When an isolated Rb⁰–Au⁰ atom pair (lowest electronic state found, relative to the separate atoms) is calculated with scalar-relativistic LDA (remark: not checked against measurements), the interaction potential at an internuclear distance of 2.4 Å is -2.556 eV.
When an isolated pair of neutral He and Ca atoms (lowest electronic state found, relative to the separate atoms) is calculated with scalar-relativistic r2SCAN (remark: not checked against measurements), the interaction potential at an internuclear distance of 3.25 Å is 0.118 eV, the interaction potential at an internuclear distance of 3.5 Å is 0.077 eV and the interaction potential at an internuclear distance of 3.75 Å is 0.050 eV.